Calculated properties

Ti on Zr's site in a stack of amorphous ZrO2 between TiN(001) electrodes with 5.2 more O per nm², 2.3 Å from the electrode's outer plane at interface 1, at a site bonded to 1 N + 6 O, 8.6×10¹³ per cm² by DFT-PBEsol (remark: one site in one model; includes a wider rearrangement of the stack; only its sign was checked against measurements) → shift of the metal/oxide barrier for electrons (positive toward higher effective work function) 0.02 eV
interstitial H in a heterostructure of monoclinic HfO2(001) between TiN(111) electrodes, 2.8 Å inside the electrode from interface 1, 6.3×10¹³ per cm² by LAK (remark: one site in one model; only its sign was checked against measurements) → shift of the metal/oxide barrier for electrons (positive toward higher effective work function) 0.03 eV